{"compound": "Pd6SiAs2", "space_group": "No. 189", "method": "r²SCAN", "ħω_p (intraband, unscreened) [eV]": 4.13, "smallest principal Drude plasma energy ħω_p [eV]": 3.80, "lowest plasmon energy [eV]": 17.86, "solar absorptance α_s (opaque) [%]": 42, "visible light transmission (VLT) through a 10 nm film [%]": 19, "bandwidth of hyperbolic dispersion [eV]": 0.00}
{"compound": "yttrium magnesium carbide (Y3Mg3C)", "space_group": "No. 227", "method": "r²SCAN", "ħω_p (intraband, unscreened) [eV]": 1.85, "lowest plasmon energy [eV]": 12.36, "−ε_1/ε_2 at 633 nm": 0.43, "solar absorptance α_s (opaque) [%]": 42, "visible light transmission (VLT) through a 10 nm film [%]": 34, "average interband dielectric loss factor ε″ over the 800–2500 nm band": 34}
{"compound": "Rh5InAl4", "space_group": "P4/mmm", "method": "r²SCAN", "ħω_p (intraband, unscreened) [eV]": 4.63, "smallest principal Drude plasma energy ħω_p [eV]": 4.57, "lowest plasmon energy [eV]": 19.34, "−ε_1/ε_2 at 633 nm": 0.05, "solar absorptance α_s (opaque) [%]": 45, "visible light transmission (VLT) through a 10 nm film [%]": 31}
{"compound": "intermetallic Ba3MgIn", "space_group": "No. 63", "method": "r²SCAN", "ħω_p (intraband, unscreened) [eV]": 2.31, "smallest principal Drude plasma energy ħω_p [eV]": 1.22, "lowest plasmon energy [eV]": 8.37, "−ε_1/ε_2 at 633 nm": 0.24, "solar absorptance α_s (opaque) [%]": 42, "visible light transmission (VLT) through a 10 nm film [%]": 35}